First-principles data

We ran DFT (r2SCAN) on the TiGeO4 (010) surface (Cmmm) (16.3 Å film) and found that its conduction band minimum below the vacuum level is 6.56 eV.
We ran DFT (PBE) on an isolated sheet of ordered Mo0.25W0.75S2 and found that its conduction band minimum below the vacuum level is 4.04 eV.
As measured, Sb2Se3 (Pnma) has an electron affinity of 4.15 eV. When an isolated sheet of antimony selenide (Pnma) (1 layer) is calculated with DFT (LDA), the conduction band minimum below the vacuum level is 4.45 eV.
We ran optB88-vdW on the ordered In0.5Al0.5Sb (11-20) surface (P3m1) (8.9 Å film) and found that its conduction band minimum below the vacuum level is 3.94 eV.